DFT results

crystal & space group & functional & energy of mixing ΔE$_{mix}$ (reference states: MgAt$_{2}$ and CdAt$_{2}$, both in space group P42/nmc) [meV per atom] \\
\hline
MgCdAt4 & I41/a & r²SCAN+D4 & 0.449 \\